Simulation summary

crystal, symmetry, theory, result
Ni5Ga3Sn2, Cmcm, r2SCAN, elastic constant (C11) 257 GPa; elastic constant (C12) 106 GPa; elastic constant (C13) 103 GPa; elastic constant (C22) 253 GPa; elastic constant (C23) 97.4 GPa; elastic constant (C33) 203 GPa
La2Au7Al3, P2/m, r2SCAN, elastic constant (C11) 150 GPa; elastic constant (C12) 92.9 GPa; elastic constant (C13) 79.9 GPa; elastic constant (C22) 182 GPa; elastic constant (C23) 86.7 GPa; elastic constant (C33) 174 GPa
YPtGa, Pnma, r2SCAN, elastic constant (C11) 152 GPa; elastic constant (C12) 84.0 GPa; elastic constant (C13) 91.8 GPa; elastic constant (C22) 207 GPa; elastic constant (C23) 111 GPa; elastic constant (C33) 185 GPa
CsGa3(SeO3)2F6, P63mc, r2SCAN, elastic constant (C11) 125 GPa; elastic constant (C12) 35.2 GPa; elastic constant (C13) 15.4 GPa; elastic constant (C33) 37.2 GPa; elastic constant (C44) 16.4 GPa
CaCoIn6, P4/mmm, r2SCAN, elastic constant (C11) 76.0 GPa; elastic constant (C12) 37.4 GPa; elastic constant (C13) 43.7 GPa; elastic constant (C33) 77.6 GPa; elastic constant (C44) 24.9 GPa; elastic constant (C66) 33.4 GPa
Sr4RhAg2, C2/m, r2SCAN, elastic constant (C44) 17.5 GPa; elastic constant (C55) 11.8 GPa; elastic constant (C66) 15.5 GPa; elastic constant (C15) -4.9 GPa; elastic constant (C25) 2.5 GPa; elastic constant (C35) -2.2 GPa
YMn3Ni2, Cmmm, r2SCAN, elastic constant (C44) 63.8 GPa; elastic constant (C55) 65.6 GPa; elastic constant (C66) 41.7 GPa
Y3PtAu2In3, P-62m, r2SCAN, elastic constant (C11) 164 GPa; elastic constant (C12) 62.8 GPa; elastic constant (C13) 80.7 GPa; elastic constant (C33) 123 GPa; elastic constant (C44) 62.5 GPa
Pd4Pt3, C2/m, r2SCAN, elastic constant (C44) 20.9 GPa; elastic constant (C55) 60.2 GPa; elastic constant (C66) 25.3 GPa; elastic constant (C15) 1.8 GPa; elastic constant (C25) -13.9 GPa; elastic constant (C35) 2.0 GPa
PdAu2Zn5, I4/mmm, r2SCAN, elastic constant (C11) 193 GPa; elastic constant (C12) 77.2 GPa; elastic constant (C13) 127 GPa; elastic constant (C33) 134 GPa; elastic constant (C44) 71.8 GPa; elastic constant (C66) 13.5 GPa
Ti8MnGa2, Immm, r2SCAN, elastic constant (C11) 228 GPa; elastic constant (C12) 60.0 GPa; elastic constant (C13) 68.2 GPa; elastic constant (C22) 173 GPa; elastic constant (C23) 58.9 GPa; elastic constant (C33) 198 GPa
CsUNbO6, P21/c, r2SCAN, elastic constant (C11) 29.6 GPa; elastic constant (C12) 25.7 GPa; elastic constant (C13) 19.8 GPa; elastic constant (C22) 92.8 GPa; elastic constant (C23) 37.6 GPa; elastic constant (C33) 91.9 GPa
Nb2Pd, Fmmm, r2SCAN, elastic constant (C11) 230 GPa; elastic constant (C12) 183 GPa; elastic constant (C13) 162 GPa; elastic constant (C22) 270 GPa; elastic constant (C23) 115 GPa; elastic constant (C33) 323 GPa
Mg3CdO4, Pmmm, r2SCAN, elastic constant (C11) 302 GPa; elastic constant (C12) 99.6 GPa; elastic constant (C13) 70.6 GPa; elastic constant (C22) 267 GPa; elastic constant (C23) 113 GPa; elastic constant (C33) 304 GPa
Y4GaTe2S, P2/m, r²SCAN+rVV10, elastic constant (C44) 58.3 GPa; elastic constant (C55) 57.5 GPa; elastic constant (C66) 45.0 GPa; elastic constant (C15) -19.2 GPa; elastic constant (C25) 20.5 GPa; elastic constant (C35) 1.3 GPa
Ca2SnMoO6, P21/c, r2SCAN, elastic constant (C11) 255 GPa; elastic constant (C12) 143 GPa; elastic constant (C13) 103 GPa; elastic constant (C22) 297 GPa; elastic constant (C23) 108 GPa; elastic constant (C33) 301 GPa